Calculated properties

1. interstitial H near the interface of SiO2 on relaxed Si0.25Ge0.75(001), 1.5 Å into the amorphous SiO2 from interface 2, bonded to 1 O at charge +1, bonded to 1 Si at charge -1, Fermi level at the VBM of Si0.25Ge0.75, against H2 molecules: r2SCAN (remark: one site in one model; not checked against measurements) defect formation energy in charge state +1 1.27 eV
2. non-crystalline In–Ga–Zn oxide with [In]:[Ga]:[Zn] = 3:2:1, Zn atom (bonded to 4 O; 3.60 Å from the defect) at an O vacancy (charge 0; the missing O was bonded to 1 In, 1 Ga and 1 Zn; nearest metals Zn at 1.5 Å, Ga at 1.7 Å, In at 2.5 Å, In at 3.1 Å and Ga at 3.4 Å): LAK on r²SCAN geometries (remark: such values missed their lab check; a learned potential made the glass) electric quadrupole interaction constant C_Q(⁶⁷Zn) 24.6 MHz
3. gas-phase dissociative electron attachment e⁻ + LaH(tBu)2 → LaH(tBu)⁻ + tBu: B2GP-PLYP-D3(BJ)//ωB97X-D3(BJ) (remark: not checked against measurements) minimum energy thermochemically required for the reaction at 0 K 1.79 eV
4. amorphous indium gallium oxide with an atomic In:Ga ratio of 1:5, Ga atom (neighbours O at 1.87, 1.91, 1.91 and 1.95 Å; H at 1.74 Å; nearest metal Ga at 2.76 Å; 1.74 Å from the defect) at an O vacancy with two H 4.2 and 7.2 Å away (charge +2; as one H on metal and a hydroxyl; the missing O was bonded to 3 Ga; the metals nearest to the vacant site are Ga at 1.9 Å, Ga at 2.2 Å, Ga at 2.3 Å, Ga at 3.0 Å and Ga at 3.0 Å): r²SCAN ΔSCF (remark: not checked against measurements; a learned potential made the glass; without the cell's charged background, about 0.2 eV higher per unit of positive charge) Ga 2p XPS binding energy shift vs. the mean over Ga atoms in the defect-free film 0.07 eV
5. Cl-covered Pd(111) at a coverage of 5.1 Cl atoms/nm², starting from the clean surface, in-plane supercell area: 0.79 nm2: RPBE//r²SCAN+rVV10 (remark: its electronic state is in doubt; r2SCAN+rVV10 missed its lab check on level shifts; r2SCAN+rVV10's magnetism here may be an artefact) work function Φ 5.47 eV, work function change relative to the unmodified surface 0.44 eV
6. gaseous Zr(NCO)(NMe2)3⁺, doublet, cation of: tris(dimethylamido)(isocyanato)zirconium: ωB97X-D3(BJ) zero-point vibrational energy 7.033 eV
7. GaP (gallium(III) phosphide), pair made of a tellurium-on-phosphorus substitution and an oxygen-on-phosphorus substitution (Te_P–O_P), charge +1, spin 1/2, about C1 symmetry, nucleus: O with 3 Ga at 1.95 to 2.02 Å, part of the defect, 2.93 Å from the atom with the most spin: HSE06 (remark: this charge is never the stable one) isotropic hyperfine interaction with the oxygen-17 nucleus -181 MHz, anisotropic part b of the ¹⁷O hyperfine interaction (A∥ = a_iso + 2b) -6.55 MHz, CQ(¹⁷O) 6.75 MHz, quadrupole asymmetry parameter 0.12, local spin population from Voronoi analysis 0.097 electrons, s contribution to the site's PAW-sphere spin magnetisation 0.019 electrons
8. hydroxylated monoclinic-phase HfO2(-111) at 2.3 terminal plus 2.3 bridging OH per nm², reaction O-H* + SiMeCl3 → O-SiMeCl2* + HCl (first ligand exchange), computational cell spanning 1.31 nm^2: rev-vdW-DF2//r²SCAN+rVV10 (remark: not checked against measurements; that state lies past the path's highest saddle) energy of adsorption of the unreacted species (exothermic taken as negative) -1.12 eV
9. reaction Rh(EtCp)(cod)* → Rh(cyclo[C(CHCH3)CHCHCHCH])(cod)* + H* on Rh(211) precovered with 11.2 H per nm², 1.78 nm² cell, cod: 1,5-cyclooctadiene: r²SCAN+rVV10//rev-vdW-DF2 (remark: the same calculation in rev-vdW-DF2 missed its lab check on clean surfaces' barriers; the slab's lower magnetic state isn't used) Ea,app (from the gas-phase reactant) -2.36 eV, change in transition-state energy from the clean surface, with both energies relative to the gas 1.07 eV
10. non-crystalline In–Ga–Zn oxide with [In]:[Ga]:[Zn] = 2:1:3, Zn atom (bonded to 4 O; 3.52 Å from the defect) at interstitial H (charge -1; as H on metal; nearest metals Zn at 1.6 Å, In at 1.9 Å, In at 3.1 Å, In at 3.3 Å and Zn at 3.5 Å): r2SCAN (remark: such values missed their lab check; a learned potential made the glass; usually not the lowest form at this charge) electric quadrupole interaction constant C_Q(⁶⁷Zn) 20.9 MHz, η (EFG) 0.29
11. clean RuAl(110) surface, ordered monolayer of the amine C12H27N (R-NH2 → RNH2*, R = dodecyl), 5.32 × 10¹⁴ molecules/cm², 2 per cell: BEEF-vdW on rev-vdW-DF2 geometries (remark: not checked against measurements; r2SCAN+rVV10's magnetism here may be an artefact) average reaction energy per adsorbate (uncoated surface and gas as reference, negative = favourable) -1.25 eV, φ (uncoated substrate) 4.91 eV
12. 4H-SiC [P63mc], Si on C's site next to interstitial C, 4H polytype, charge +1, spin 1/2, on the quasi-cubic site of C, about Cs symmetry, nucleus: C with 4 Si at 1.85 to 1.89 Å, 3.97 Å from the atom with the most spin, mean of 2 alike: HSE06 (remark: this charge is never the stable one) isotropic ¹³C hyperfine coupling constant 9.54 MHz, b(¹³C) (where A∥ = a + 2b) 1.54 MHz, local spin population from Voronoi analysis 0.014 electrons, s contribution to the site's PAW-sphere spin magnetisation 0.002 electrons, net p-electron spin within the atom's projector augmented-wave sphere 0.007 electrons
13. interstitial H near the interface of amorphous Al2O3 on SnO(001), 5.3 Å into SnO from interface 2, charge +1 configuration bonded to 1 O, charge -1 configuration bonded to 2 Sn: HSE06+D3(BJ) (remark: one site in one model; one charge is only metastable; this method missed its lab check; includes rebonding) configuration coordinate displacement ΔQ for the +1/-1 transition 12.1 amu^½ Å
14. zinc-blende ZnS [F-43m], vacancy of S, net spin 1 μB at charge +1 and 0 μB at charge 0: r2SCAN (remark: one charge is never the lowest (negative U); one vibration describes it poorly; from an extrapolated curve; such values missed their lab check) Huang–Rhys factor on the q = +1 potential energy surface, starting from the q = 0 structure 130
15. gas-phase dissociative electron attachment e⁻ + Cu(thd)2 → Cu(thd) + thd⁻, thd: 2,2,6,6-tetramethyl-3,5-heptanedionato: PBE0-D3(BJ)//ωB97X-D3(BJ) (remark: not checked against measurements) minimum energy thermochemically required for the reaction at 0 K 0.60 eV
16. α-cristobalite SiO2(101) with 4.9 F per nm², then modified (O replaced by 2 F: 0.6 per nm²), recoil ejection of Si from the surface, kick along the outward normal to the Si atom and not to its ligands, which has 2 Si-O and 2 Si-F bonds to the surface or its ligands and lies 1.00 Å below the highest atom, 1.63 nm² cell at 0 K: PBEsol on r²SCAN geometries (remark: not checked against measurements) unrelaxed binding energy of Si (cost of removal as a neutral atom, all atoms fixed) 23.21 eV
17. monolayer Si2STe in the SnS structure, Si and S on top, Si and Te at the bottom, lowest structure found in 2×2 supercell search, polar lattice, SG P1: r²SCAN+rVV10 (remark: not checked against measurements; the gap closes away from the polar form, so it's sensitive to the k-mesh; only roughly relaxed, and may have returned to the polar or another known form) ΔE vs. the polar structure -851.00 meV per 4-atom cell
18. non-crystalline In–Ga–Zn oxide with [In]:[Ga]:[Zn] = 1:2:1, O atom (bonded to 3 Ga; 3.84 Å from the defect) at an O vacancy (charge +2; the missing O was bonded to 1 In, 1 Ga and 1 Zn; nearest metals In at 2.1 Å, Zn at 2.3 Å, Ga at 2.6 Å, Ga at 3.7 Å and Ga at 3.9 Å): HSE06 on r²SCAN geometries (remark: such values missed their lab check; a learned potential made the glass) ¹⁷O QCC (C_Q) 5.31 MHz
19. gaseous RuCl2, name: ruthenium dichloride: binary-encounter-Bethe (BEB) theory on Hartree-Fock orbitals with an ωB97M-V threshold (remark: not checked against measurements) total electron-impact ionization cross section at 12 eV 0.0987 Å²
20. gas-phase proton-transfer reaction RhClF5 + HCl → RhCl2F4 + HF: ωB97M-V//ωB97X-D3(BJ) quantum tunnelling correction factor at 100 °C from the Eckart model for the highest transition state 1, quantum tunnelling correction factor at 200 °C from the Eckart model for the highest transition state 1, quantum tunnelling correction factor at 300 °C from the Eckart model for the highest transition state 1, quantum tunnelling correction factor at 400 °C from the Eckart model for the highest transition state 1
21. bixbyite In2O3 [Ia-3], N on O's site next to Zn on In's site, charge -1, C1 symmetry, atom: the defect's N, with 3 In and 1 Zn as neighbours: r2SCAN on-site IFC along the stiffest principal axis (rest of the lattice fixed) 21.4 eV/Å², self-force constant along the middle principal axis with the rest of the lattice frozen 12.0 eV/Å², smallest eigenvalue of the on-site force-constant matrix with all other atoms held fixed 4.57 eV/Å²
22. As2Se3 in non-crystalline form, reaction As-Se + HCl → As-Cl + H-Se of one molecule with one As-Se bond, site selected as typical, As–Se distance 2.41 Å, first shell of 3 Se for the attacked As and 2 As for the leaving Se, As–Se–As = 93°: rev-vdW-DF2 on r²SCAN+rVV10 geometries (remark: barely checked against measurements; a learned potential made the glass; probably about 0.2 eV too low, to judge by coupled cluster on molecules; the highest of 2 saddles; next to no barrier is left with zero-point energy) barrier to reaction from the molecule's energetically most favourable state beside the bond -0.02 eV
23. single interstitial Rh atom in a-TiSi2O6, charge -1, Fermi level at the gap centre, ⟨lowest-energy site⟩ averaged over the simulation cells: HSE06 on r²SCAN geometries (remark: not checked against measurements; a learned potential made the glass) solution energy relative to a free Rh atom -0.32 eV
24. MoO2(acac)2 on Mo(321) with 16.2 B/nm² preadsorbed, 1.67 nm² cell, acac: acetylacetonate: rev-vdW-DF2 (remark: this method missed its lab check on clean surfaces; an adsorbed state may be short-lived; the clean surface was searched harder than the layer; it binds differently on the clean surface) E_ads − E_ads(clean surface), positive if weaker 3.00 eV